Computed values

1. 4H-SiC in P63mc, interstitial O next to interstitial O, 4H polytype, charge -2, Cs symmetry, local vibrational mode: the only one found about its light atoms, an asymmetric C-O-Si stretch: DFT-r2SCAN wave number within the harmonic approximation 1156 cm^-1, harmonic mode frequency ω (¹⁸O/¹⁸O defect instead of ¹⁶O/¹⁶O) 1114 cm^-1, harmonic wavenumber for ¹²C → ¹³C isotopic substitution at a site 1.44 Å from the O atom of the defect 1145 cm^-1
2. gaseous WCl3Br2, name: dibromotrichlorotungsten: ωB97M-V//ωB97X-D3(BJ) ΔE_relax (cation, neutral geometry → cation geometry) -0.14 eV, change in anion energy upon geometry optimization from the neutral structure -0.41 eV